First-principles data

We ran SevenNet-l3i5 (machine-learned potential) on monoclinic Ge4 O12 Sn1 Ti1 (#5) and found that its formation energy from the elements is -1.83 eV per atom.

When tetragonal Bi<sub>3</sub>SbO<sub>4</sub>Br<sub>4</sub> (I4mm) is calculated with SevenNet-l3i5+D3(BJ) (machine-learned potential), the formation energy from the elements is -1.30 eV per atom.

We ran r2SCAN on monoclinic ordered Ge<sub>0.75</sub>Si<sub>0.25</sub> (C2/m) and found that its formation energy from the elements is 0.01 eV per atom.

We ran MACE-MPA-0 (machine-learned potential) on tetragonal HfSnGe<sub>2</sub>O<sub>8</sub> (I-4) and found that its formation energy from the elements is -2.23 eV per atom.

When monoclinic Cd<sub>2</sub>MgHgS<sub>2</sub>Te<sub>2</sub> (Cm) is calculated with WC (remark: doubtful: it includes the strain energy of another functional's geometry), the formation energy from the elements is -0.54 eV per atom.

We ran PET-OMat-S (machine-learned potential) on orthorhombic intermetallic Ca<sub>2</sub>PtZn (Amm2) and found that its formation energy from the elements is -0.66 eV per atom.

We ran PBE on monoclinic sodium lithium aluminum oxide (NaLi<sub>3</sub>Al<sub>4</sub>O<sub>8</sub>) (C2) and found that its formation energy from the elements is -2.66 eV per atom.

We ran PET-OMAD-S (machine-learned potential) on CaCuPt4 (Cmmm) and found that its formation energy from the elements is -0.47 eV per atom.

We ran PBE on PdAu (R-3m) (remark: doubtful: it includes the strain energy of another functional's geometry) and found that its formation energy from the elements is -0.03 eV per atom.

We ran SevenNet-0 (machine-learned potential) on cubic ReSTe (F-43m) and found that its formation energy from the elements is -0.41 eV per atom.

When tetragonal intermetallic Ti<sub>3</sub>Nb (I4/mmm) is calculated with PET-OMAD-S (machine-learned potential), the formation energy from the elements is 0.07 eV per atom.

When Ge2ScBiSb2Te8 (R3m) is calculated with rev-vdW-DF2, the formation energy from the elements is -0.31 eV per atom.

When rhombohedral lithium tantalum niobium oxide (Li<sub>2</sub>TaNbO<sub>6</sub>) (R3) is calculated with LAK (remark: doubtful: it includes the strain energy of another functional's geometry), the formation energy from the elements is -2.91 eV per atom.

When ZrTiNiSi3 (Amm2) is calculated with PET-OMat-S (machine-learned potential), the formation energy from the elements is -0.54 eV per atom.

We ran PBEsol on Si3Ge5 (P-43m) and found that its formation energy from the elements is 0.01 eV per atom.

We ran SevenNet-l3i5 (machine-learned potential) on orthorhombic yttrium aluminum oxide (YAlO<sub>3</sub>) (Imma) and found that its formation energy from the elements is -3.29 eV per atom. In the lab, YAlO3 (perovskite, Pnma) shows a formation enthalpy of -1813.4 kJ/mol (298 K).

We ran r²SCAN+rVV10 on monoclinic Sn<sub>2</sub>SiS<sub>4</sub> (P2<sub>1</sub>/c) (remark: doubtful: it includes the strain energy of another functional's geometry) and found that its formation energy from the elements is -0.67 eV per atom.

We ran PBEsol on orthorhombic HfTa<sub>3</sub>Se<sub>5</sub>O<sub>3</sub> (Pmm2) and found that its formation energy from the elements is -1.43 eV per atom.

We ran SevenNet-l3i5 (machine-learned potential) on monoclinic intermetallic Fe<sub>3</sub>CoPdNi (Cm) and found that its formation energy from the elements is -0.07 eV per atom.

We ran PBEsol on monoclinic PdPt<sub>3</sub>S<sub>3</sub>Te (Pm) and found that its formation energy from the elements is -0.33 eV per atom.

When monoclinic Bi1 Ge1 Sb1 Te4 (#11) is calculated with LDA (remark: doubtful: it includes the strain energy of another functional's geometry), the formation energy from the elements is -0.13 eV per atom.

When a sheet of Mo2Se3S is calculated with SevenNet-l3i5 (machine-learned potential), the formation energy from the elements is -0.74 eV per atom.

When seifertite (SiO2) (Pbcn) is calculated with r2SCAN, the formation energy from the elements is -2.86 eV per atom. As measured, SiO2 (tridymite) has a formation enthalpy of -217.1 kcal/mol.

When rhombohedral scandium indium oxide (ScInO<sub>3</sub>) (R32) is calculated with LDA (remark: doubtful: it includes the strain energy of another functional's geometry), the formation energy from the elements is -2.86 eV per atom.